DFT results

the reaction HCl* + O* → OH* + Cl* on Al/Cu-terminated η2-CuAl(001) (axes b < c < a) by harmonic transition-state theory on RPBE//rev-vdW-DF2 → log10 of the forward rate constant in s⁻¹ (200 °C, per site at unit coverages) 12.1, log10 of the forward rate constant in s⁻¹ (300 °C, per site at unit coverages) 12.2, log10 of the forward rate constant in s⁻¹ (400 °C, per site at unit coverages) 12.4, log10 of the backward rate constant in s⁻¹ (300 °C, per site at unit coverages) -1.0